First-principles data

## Be2Zn3S3Te2 (R3m, rhombohedral)
DD-r²SCANH results
theoretical smallest direct gap: 1.946 eV

## La3Cd2Sn4 (C2/m, monoclinic)
PBEsol results
volume: 27.7 Å³ per atom

## Ti3Ni2Ga3 (P-62m, hexagonal)
r2SCAN results
energy of formation: -0.52 eV per atom

## TaRh (P4/mmm, tetragonal)
BEEF-vdW results
energy of formation: -0.46 eV per atom